DFT results

- Bi$_2$CuCoO$_6$ in #2: r2SCAN+U+rVV10 (remark: the magnetic order is undecided) magnetic moment 0.0 μB per atom
- Fe3N in P4mm: r²SCAN magnetic moment 0.0 μB per atom [experimental value: Fe3N (P6322): saturation moment per atom 1.51 μB (average per Fe atom)]
- CeMnFeB$_6$ in #55: r²SCAN magnetic moment 0.5 μB per atom
- calcium sulfate in #160: r²SCAN magnetic moment 0.0 μB per atom